First-principles data

With RPBE + harmonic transition-state theory on rescaled r²SCAN geometries and vibrations, we obtain for Br migration by the interstitial mechanism in RhSi in Pnma (at rest Br takes a site of Si and pushes that atom out, in the fastest direction, along [010], under 1 bar of Br2, as if the solution stayed dilute and no compound formed) (remark: not checked against measurements; the lowest interstitial has a host atom off its site, which may take a high barrier to reach; the small cell strains the interstitial, raising its energy; the small cell strains the saddle, raising its energy; a lower path may have been missed) a log₁₀ of the permeability Φ (atoms m⁻¹ s⁻¹) at 100 °C of -84.9, a log₁₀ of the permeability Φ (atoms m⁻¹ s⁻¹) at 400 °C of -39.3 and a log₁₀ of the permeability Φ (atoms m⁻¹ s⁻¹) at 800 °C of -18.1. Calculations on F migration by the interstitial mechanism in Au in Fm-3m (under 1 bar each of HF and H2, as if the solution stayed dilute and no compound formed) with r²SCAN+rVV10 + harmonic transition-state theory on rescaled r²SCAN geometries and vibrations (remark: not checked against measurements) yield a log₁₀ of the permeability Φ (atoms m⁻¹ s⁻¹) at 100 °C of -22.0, a log₁₀ of the permeability Φ (atoms m⁻¹ s⁻¹) at 400 °C of -4.1 and a log₁₀ of the permeability Φ (atoms m⁻¹ s⁻¹) at 800 °C of 4.3. Calculations on S diffusing interstitially in cubic WN in Pm-3m (at rest S takes a site of N and pushes that atom out, under 1 bar of S2, as if the solution stayed dilute and no compound formed) with PBEsol + harmonic transition-state theory on rescaled r²SCAN geometries and vibrations (remark: not checked against measurements; the lowest interstitial has a host atom off its site, which may take a high barrier to reach; in the undisturbed crystal it would dissolve less, bind to vacancies more strongly and perhaps move faster; one saddle of the network is mostly a move of host atoms, with an assumed prefactor; a lower path may have been missed) yield a log₁₀ of the permeability Φ (atoms m⁻¹ s⁻¹) at 100 °C of -67.0, a log₁₀ of the permeability Φ (atoms m⁻¹ s⁻¹) at 400 °C of -29.5 and a log₁₀ of the permeability Φ (atoms m⁻¹ s⁻¹) at 800 °C of -12.1. Calculations on O diffusing interstitially in orthorhombic ZrSi2 in Cmcm (in the fastest direction, along [100], under 1 bar of O2, as if the solution stayed dilute and no compound formed) with PBEsol + harmonic transition-state theory on rescaled r²SCAN geometries and vibrations (remark: not checked against measurements; an unconverged hop may be higher; beyond the dilute limit, so only a formal value) yield a log₁₀ of the permeability Φ (atoms m⁻¹ s⁻¹) at 100 °C of 24.4, a log₁₀ of the permeability Φ (atoms m⁻¹ s⁻¹) at 400 °C of 21.5 and a log₁₀ of the permeability Φ (atoms m⁻¹ s⁻¹) at 800 °C of 20.1. Calculations on P diffusing interstitially in cubic Mo3Si in Pm-3n (under 1 bar each of PH3 and H2, as if the solution stayed dilute and no compound formed) with r²SCAN + harmonic transition-state theory (remark: not checked against measurements) yield a log₁₀ of the permeability Φ (atoms m⁻¹ s⁻¹) at 100 °C of -51.5, a log₁₀ of the permeability Φ (atoms m⁻¹ s⁻¹) at 400 °C of -18.3 and a log₁₀ of the permeability Φ (atoms m⁻¹ s⁻¹) at 800 °C of -2.8. Calculations on B diffusing interstitially in cubic ZrN in Fm-3m (at rest B takes a site of N and pushes that atom out, under 1 bar each of B2H6 and H2, as if the solution stayed dilute and no compound formed) with RPBE + harmonic transition-state theory on rescaled r²SCAN geometries and vibrations (remark: not checked against measurements) yield a log₁₀ of the permeability Φ (atoms m⁻¹ s⁻¹) at 100 °C of -50.4, a log₁₀ of the permeability Φ (atoms m⁻¹ s⁻¹) at 400 °C of -15.5 and a log₁₀ of the permeability Φ (atoms m⁻¹ s⁻¹) at 800 °C of 0.8. Calculations on F diffusing interstitially in hexagonal Ta5N6 in P6_3/mcm (in the fastest direction, along [001], under 1 bar of F2, as if the solution stayed dilute and no compound formed) with r²SCAN+rVV10 + harmonic transition-state theory on rescaled r²SCAN geometries and vibrations (remark: not checked against measurements; the real crystal is probably full of vacancies, unlike this ideal one; one saddle of the network is mostly a move of host atoms, with an assumed prefactor; beyond the dilute limit, so only a formal value) yield a log₁₀ of the permeability Φ (atoms m⁻¹ s⁻¹) at 100 °C of -11.4 and a log₁₀ of the permeability Φ (atoms m⁻¹ s⁻¹) at 400 °C of 1.4. With RPBE + harmonic transition-state theory on rescaled r²SCAN geometries and vibrations, we obtain for He diffusing interstitially in tetragonal TiAlN2 in I4_1/amd (in the fastest direction, along [001], under 1 bar of He, as if the solution stayed dilute and no compound formed) (remark: not checked against measurements) a log₁₀ of the permeability Φ (atoms m⁻¹ s⁻¹) at 100 °C of -58.1, a log₁₀ of the permeability Φ (atoms m⁻¹ s⁻¹) at 400 °C of -25.1 and a log₁₀ of the permeability Φ (atoms m⁻¹ s⁻¹) at 800 °C of -9.8. With r²SCAN+rVV10 + harmonic transition-state theory on rescaled r²SCAN geometries and vibrations, we obtain for F diffusing interstitially in tetragonal RuO2 in P4_2/mnm (in the fastest direction, along [001], under 1 bar each of HF and H2, as if the solution stayed dilute and no compound formed) (remark: not checked against measurements; run without spin, though r2SCAN would give the crystal moments; one saddle of the network is mostly a move of host atoms, with an assumed prefactor; an unconverged hop may be higher; a lower path may have been missed) a log₁₀ of the permeability Φ (atoms m⁻¹ s⁻¹) at 100 °C of -43.0, a log₁₀ of the permeability Φ (atoms m⁻¹ s⁻¹) at 400 °C of -16.0 and a log₁₀ of the permeability Φ (atoms m⁻¹ s⁻¹) at 800 °C of -3.5. Calculations on F diffusing interstitially in tetragonal Ta4N3 in I4/mmm (on the way F takes a site of N and pushes that atom out, in the fastest direction, nearly isotropic, under 1 bar each of HF and H2, as if the solution stayed dilute and no compound formed) with RPBE + harmonic transition-state theory on rescaled r²SCAN geometries and vibrations (remark: not checked against measurements) yield a log₁₀ of the permeability Φ (atoms m⁻¹ s⁻¹) at 100 °C of -57.0, a log₁₀ of the permeability Φ (atoms m⁻¹ s⁻¹) at 400 °C of -23.7 and a log₁₀ of the permeability Φ (atoms m⁻¹ s⁻¹) at 800 °C of -8.1. With r²SCAN + harmonic transition-state theory, we obtain for S diffusing interstitially in cubic PtAl2 in Fm-3m (at rest S takes a site of Pt and pushes that atom out, under 1 bar of S2, as if the solution stayed dilute and no compound formed) (remark: not checked against measurements; the lowest interstitial has a host atom off its site, which may take a high barrier to reach; in the undisturbed crystal it would dissolve less, bind to vacancies much more strongly and perhaps move faster; beyond the dilute limit, so only a formal value) a log₁₀ of the permeability Φ (atoms m⁻¹ s⁻¹) at 100 °C of -2.9, a log₁₀ of the permeability Φ (atoms m⁻¹ s⁻¹) at 400 °C of 6.3 and a log₁₀ of the permeability Φ (atoms m⁻¹ s⁻¹) at 800 °C of 10.6. With PBEsol + harmonic transition-state theory on rescaled r²SCAN geometries and vibrations, we obtain for P diffusing interstitially in orthorhombic TiSi in Pnma (in the fastest direction, along [010], under 1 bar each of PH3 and H2, as if the solution stayed dilute and no compound formed) (remark: not checked against measurements) a log₁₀ of the permeability Φ (atoms m⁻¹ s⁻¹) at 100 °C of -32.6, a log₁₀ of the permeability Φ (atoms m⁻¹ s⁻¹) at 400 °C of -8.1 and a log₁₀ of the permeability Φ (atoms m⁻¹ s⁻¹) at 800 °C of 3.5. Calculations on Br diffusing interstitially in tetragonal Ru2Al3 in I4/mmm (in the fastest direction, within the (001) plane, under 1 bar of Br2, as if the solution stayed dilute and no compound formed) with RPBE + harmonic transition-state theory on rescaled r²SCAN geometries and vibrations (remark: not checked against measurements; the small cell strains the interstitial, raising its energy; the small cell strains the saddle, raising its energy; reaching this path from the most stable site may cost more) yield a log₁₀ of the permeability Φ (atoms m⁻¹ s⁻¹) at 100 °C of -92.9, a log₁₀ of the permeability Φ (atoms m⁻¹ s⁻¹) at 400 °C of -43.8 and a log₁₀ of the permeability Φ (atoms m⁻¹ s⁻¹) at 800 °C of -21.0. With PBEsol + harmonic transition-state theory on rescaled r²SCAN geometries and vibrations, we obtain for Br diffusing interstitially in cubic Ni3Al in Pm-3m (on the way Br takes a site of Ni and pushes that atom out, under 1 bar of Br2, as if the solution stayed dilute and no compound formed) (remark: not checked against measurements; run without spin, though r2SCAN would give the crystal moments; the small cell strains the interstitial, raising its energy; the small cell strains the saddle, raising its energy) a log₁₀ of the permeability Φ (atoms m⁻¹ s⁻¹) at 100 °C of -64.2, a log₁₀ of the permeability Φ (atoms m⁻¹ s⁻¹) at 400 °C of -27.9 and a log₁₀ of the permeability Φ (atoms m⁻¹ s⁻¹) at 800 °C of -11.0. With RPBE + harmonic transition-state theory on rescaled r²SCAN geometries and vibrations, we obtain for Cl diffusing interstitially in hexagonal Ti2AlN in P6_3/mmc (in the fastest direction, within the (001) plane, under 1 bar of Cl2, as if the solution stayed dilute and no compound formed) (remark: not checked against measurements; one saddle of the network is mostly a move of host atoms, with an assumed prefactor) a log₁₀ of the permeability Φ (atoms m⁻¹ s⁻¹) at 100 °C of -32.7, a log₁₀ of the permeability Φ (atoms m⁻¹ s⁻¹) at 400 °C of -10.4 and a log₁₀ of the permeability Φ (atoms m⁻¹ s⁻¹) at 800 °C of 0.0. Calculations on F diffusing interstitially in hexagonal Os in P6_3/mmc (in the fastest direction, along [001], under 1 bar each of HF and H2, as if the solution stayed dilute and no compound formed) with r²SCAN + harmonic transition-state theory (remark: not checked against measurements; reaching this path from the most stable site may cost more) yield a log₁₀ of the permeability Φ (atoms m⁻¹ s⁻¹) at 100 °C of -101.4, a log₁₀ of the permeability Φ (atoms m⁻¹ s⁻¹) at 400 °C of -48.3 and a log₁₀ of the permeability Φ (atoms m⁻¹ s⁻¹) at 800 °C of -23.5.